First-principles data

4H-Ge (P63/mmc), external pressure of 8 GPa by CHGNet 0.3.0 (machine-learned potential) → relative enthalpy ΔH (vs. diamond structure) -4.660 meV per atom